First-principles data

Q: What does GGA-PBEsol give for RuCu2 [Cmcm, No. 63]?
A: The incompressibility is 206 GPa.

Task: estimate the HSE result for TaTiSiC3 [P3m1].
Answer: incompressibility 202 GPa

Task: estimate the GGA-PBEsol result for Sr2AgHg [Amm2, No. 38].
Answer: incompressibility 31 GPa

Task: estimate the DFT-LDA result for Cs2PbF6 [P-3m1, No. 164].
Answer: incompressibility 34 GPa

Task: estimate the PET-MAD-S 1.6+D3(BJ) (machine-learned potential) result for Al4SeS5 [Cm].
Answer: incompressibility 47 GPa

Q: What does GGA-PBEsol give for AgCu3Al4 [Cmmm]?
A: The incompressibility is 116 GPa.

Q: What does SevenNet-0 (machine-learned potential) give for YbWF6 [Fm-3m, No. 225]?
A: The incompressibility is 67 GPa.

Q: What does rigid-ion Morse (force field) give for BaSrCa2O4 [P4/mmm, No. 123]?
A: The incompressibility is 80 GPa.

Task: estimate the SevenNet-l3i5 (machine-learned potential) result for TiMoNi [Fmmm, No. 69] (remark: doubtful: it relaxed to a cell whose proportions differ from the given one's by over 8%).
Answer: incompressibility 183 GPa

Task: estimate the GGA-PBEsol result for Nb5Pt [C2/m, No. 12].
Answer: incompressibility 206 GPa

Task: estimate the GGA-PBEsol result for Ag2CuZn [P4mm, No. 99].
Answer: incompressibility 126 GPa

Q: What does GGA-PBEsol give for Si4GeSn3 [Pmm2, No. 25]?
A: The incompressibility is 65 GPa.